DFT results

CoRhRu2 in Pmm2 was studied in GGA-PBEsol, where its heat of formation equals 0.07 eV atom⁻¹.
Within rSCAN, TiO2 in P3221 is found to have an energy relative to the P3121 phase of 0.00 meV per atom.
Within PET-OMat-S (machine-learned potential), Ba3HfTi2O9 in Pmm2 (+1.2% biaxial strain in the (100) plane) is found to have a strain energy Es of 2.871 meV per atom and a mean in-plane stress (negative in compression) of 2.694 GPa.
V2MoRu in Fm-3m (at 1.5 GPa) was studied in MACE-MPA-0 (machine-learned potential) (remark: without LO-TO splitting), where its highest-frequency Γ mode without LO–TO splitting equals 255 cm⁻¹.